SevenNet-l3i5 (machine-learned potential) run on L12 Pd3Au (Pm-3m) finished: Debye temperature (elastic) = 246.6 K
r²SCAN run on InGaP2 (Cm) finished: Debye temperature (elastic) = 365.2 K